Within RPBE//r²SCAN+rVV10, the reaction O-H* + SiH3Cl → O-SiH3* + HCl (first ligand exchange) on α-cristobalite SiO2(101) with 4.9 single silanols per nm² (1.63 nm² cell) (remark: r2SCAN+rVV10 missed its lab check on barriers) is found to have an activation energy from the adsorbed state of 0.99 eV, an E(TS) − E(separated reactants) of 1.06 eV, a reverse barrier from the adsorbed products of 0.85 eV and an overall Ea (max. rise from any state to a later state, incl. desorption) of 1.06 eV.